Formula & Space group & Case & Theory & EA [eV] \\
\hline
monoclinic Ag$_{2}$Ga$_{2}$Se$_{3}$S & C2 & (110) facet, Se termination above Ga and Se, from the bulk band edges & HSE06 & 4.5 \\
Ba4Ir3TaO12 & R-3m & (01-12) surface, ending in Ba over O, from the bulk band edges & HSE06 & 2.4 \\